DFT results

Task: estimate the r2SCAN meta-GGA result for LaBeB in #194.
Answer: V/N 16 Å^3/atom